Calculated properties

At the LDA level, the rock-salt InN (001) surface (Fm$\bar{3}$m) (4.7 Å slab) (remark: doubtful) shows a workfunction of 4.54 eV.